Computed values

MnFePdNi₅ (Amm2, no. 38) by PBEsol (remark: without LO-TO splitting) -> highest zone-center phonon 290 cm⁻¹
ordered In₀.₂₅Sc₀.₇₅N (Imm2, no. 44), using the GaSc₃N₄ cell parameters by r2SCAN -> bulk modulus 214 GPa